LaYPS (11-20) surface (space group R3m), slab thickness = 8.1 Å / r²SCAN / work function: 2.77 eV
Mg2In3MnS8 (space group R-3m), Ca at the Mg position (Ca_{Mg}), 1 in every 4 substituted / r2SCAN+rVV10 / near-Fermi-level density of states (DOS, window half-width ≈ 0.4 eV): 0.122 states/eV per atom / spin polarization near the Fermi level: 99.72 % / net magnetic moment of the simulation cell (spin only): 8 μ_B / highest spin magnetic moment among all atomic sites: 4.341 μ_B